Computed values

| Compound | System | Method | Remark | Peak cross-section of the O K-edge absorption (1st of 2 peaks) [Mb] | Peak cross-section of the O K-edge absorption (2nd of 2 peaks) [Mb] |
|---|---|---|---|---|---|
| low-density non-crystalline InGaZnO<sub>4</sub> (mass density 4.75 g/cm³) | O atom (neighbours Ga at 1.80 Å (which has 4 O), In at 2.11 Å (5 O), In at 2.13 Å (5 O)), defect-free, quenched sample 1, 1 eV broadening, energy scale calibrated to ZnO's measured peak | r2SCAN with half a core hole | not checked against measurements; a learned potential made the glass | 0.95 | 1.04 |